{"compound": "HfTi3Nb2N6", "space_group": "P3m1", "system": "at 6 GPa", "method": "DFT-PBEsol", "density of states within about 0.4 eV of the Fermi level [states/eV per atom]": 0.408}
{"compound": "LaYB6C6", "space_group": "R3m", "method": "DFT-PBEsol", "density of states within about 0.4 eV of the Fermi level [states/eV per atom]": 0.199}
{"compound": "PtHgIn", "space_group": "P3m1", "system": "P3m1 order with 67% unlike pairs", "method": "DFT-PBEsol", "density of states within about 0.4 eV of the Fermi level [states/eV per atom]": 0.392}
{"compound": "Sn6C5Ge", "space_group": "P3m1", "method": "r²SCAN+rVV10", "remark": "doubtful", "density of states within about 0.4 eV of the Fermi level [states/eV per atom]": 0.171}
{"compound": "Ir5Sn7", "space_group": "I4mm", "system": "+1.5% axial strain in the [001] direction", "method": "DFT (LDA)", "remark": "doubtful", "density of states within about 0.4 eV of the Fermi level [states/eV per atom]": 0.381}
{"compound": "Sc2FeO3S", "space_group": "P-6m2", "system": "spin polarization neglected", "method": "DFT-PBE", "density of states within about 0.4 eV of the Fermi level [states/eV per atom]": 0.765}
{"compound": "In3B3N4P2", "space_group": "P3m1", "method": "vdW-DF-cx", "density of states within about 0.4 eV of the Fermi level [states/eV per atom]": 0.282}
{"compound": "WMoTe4", "space_group": "P21/m", "system": "+2.4% biaxial strain in (001), no Poisson relaxation", "method": "rVV10", "density of states within about 0.4 eV of the Fermi level [states/eV per atom]": 0.369, "mean in-plane stress, positive in tension [GPa]": 3.429}
{"compound": "PtGa4", "space_group": "Fmmm", "method": "DFT (LDA)", "remark": "doubtful: it relaxed to a cell whose proportions differ from the given one's by over 8%", "density of states within about 0.4 eV of the Fermi level [states/eV per atom]": 0.363}
{"compound": "Lu2Bi2AsCl", "space_group": "P3m1", "method": "r²SCAN+D3(BJ)", "density of states within about 0.4 eV of the Fermi level [states/eV per atom]": 0.591}
{"compound": "Si3C2Ge", "space_group": "Pmm2", "system": "+1.6% equibiaxial strain in (010)", "method": "DFT-PBEsol", "remark": "doubtful", "density of states within about 0.4 eV of the Fermi level [states/eV per atom]": 0.146}
{"compound": "Nb2Si6C5Ge3", "space_group": "P3m1", "method": "DFT (LDA)", "density of states within about 0.4 eV of the Fermi level [states/eV per atom]": 0.299}